compound	space group	case	method	remark	result
cubic K2GeF6(111)	-	14.2 Å slab	HSE06	-	theoretical lowest direct band-gap energy E_dir 8.704 eV
Zr3Cr2N5 (zirconium chromium nitride)	C2/m, #12	neutral Cr vacancy, 30-atom supercell, elemental reference states	SOGGA	doubtful: it includes the strain energy of another functional's geometry	defect formation energy 0.65 eV